According to transition-state theory on rev-vdW-DF2//r2SCAN+rVV10, (dimethylamino)trimethylsilane adsorbed on hydroxylated wurtzite ZnO(0001), with 5.6 bridging OH per nm² (1.08 nm² cell, gas at 10 Pa) (remark: not checked against measurements; includes a rearrangement of the surface; the polar slab has an unscreened field) has a log10 of the equilibrium site occupancy (fraction of sites) by the intact molecule at 250 °C, neglecting reactions of -9.8.
According to transition-state theory on optB88-vdW//r2SCAN+rVV10, TiCl4 adsorbed on a full inhibitor layer of aniline (bound by aniline → C6H6N* + ½ H2; 4.5 per nm²), less one molecule per cell, on bare TiN(100) surface (at a gas pressure of 10 Pa, in a 1.78 nm² simulation cell) (remark: not checked against measurements; with estimated vibrations) has a log10 of the equilibrium site occupancy (fraction of sites) by the intact molecule at 250 °C, neglecting reactions of 0.0.
According to transition-state theory on rev-vdW-DF2//r2SCAN+rVV10, bis(ethylbenzene)molybdenum adsorbed on a full inhibitor layer of (dimethylamino)trimethylsilane (bound by SiMe3(NMe2) → SiC5H14N* + ½ H2; 2.0 per nm²) on pristine W(110) (at a gas pressure of 10 Pa, in a 1.48 nm² simulation cell) (remark: not checked against measurements; a structure isn't fully relaxed; with estimated vibrations) has a log10 of the equilibrium site occupancy (fraction of sites) by the intact molecule at 250 °C, neglecting reactions of -8.9.
According to transition-state theory on r2SCAN+rVV10, tetrakis(dimethylamido)hafnium adsorbed on a full inhibitor layer of CF3COOH (bound by CF3COOH → C2O2F3* + ½ H2; 6.3 per nm²) on pristine Ru(0001) (at a gas pressure of 10 Pa, in a 1.57 nm² simulation cell) (remark: not checked against measurements; the adsorbed precursor is ionized, so this holds only at about one per cell; with estimated vibrations) has a log10 of the equilibrium site occupancy (fraction of sites) by the intact molecule at 250 °C, neglecting reactions of -6.9.
According to transition-state theory on HSE06-D3(BJ)//r2SCAN+rVV10, (cyclopentadienyl)trimethoxohafnium adsorbed on dimerized Si(100)-(2×1) surface saturated with one H atom per dimer atom (at a gas pressure of 10 Pa, in a 1.18 nm² simulation cell) (remark: not checked against measurements) has a log10 of the equilibrium site occupancy (fraction of sites) by the intact molecule at 250 °C, neglecting reactions of -9.6.
According to transition-state theory on r2SCAN+rVV10, bis(cyclopentadienyl)dimethylhafnium adsorbed on methylated amorphous SiO2 (a model of SiOCH), with 2.8 Si-CH3 and 1.4 OH per nm² (1.45 nm² cell, gas at 10 Pa) (remark: not checked against measurements; one patch of a glass that a learned potential made; the slab may have a lower form) has a log10 of the equilibrium site occupancy (fraction of sites) by the intact molecule at 250 °C, neglecting reactions of -7.8.
At the transition-state theory on rev-vdW-DF2//r2SCAN+rVV10 level, bis(cyclopentadienyl)dimethylhafnium adsorbed on a full inhibitor layer of acetic acid (bound by AcOH + NH2* → C2H3O2* + NH3; 4.3 per nm²), less one molecule per cell, on a-Si3N4 with an areal density of 4.3 per nm² for NH2 and 4.3 per nm² for NH (at a gas pressure of 10 Pa, in a 1.16 nm² simulation cell) (remark: not checked against measurements; one patch of a glass that a learned potential made; the slab has a lower form; with estimated vibrations) shows a log10 of the equilibrium site occupancy (fraction of sites) by the intact molecule at 250 °C, neglecting reactions of -7.0.
According to transition-state theory on ωB97M-V//r2SCAN+rVV10, HfCl4 adsorbed on a full inhibitor layer of butanethiol (bound by BuSH + OH* → C4H9S* + H2O; 3.0 per nm²) on hydroxylated monoclinic ZrO2(-111), with 4.5 bridging OH per nm² (1.33 nm² cell, gas at 10 Pa) (remark: not checked against measurements; with estimated vibrations) has a log10 of the equilibrium site occupancy (fraction of sites) by the intact molecule at 250 °C, neglecting reactions of 0.0.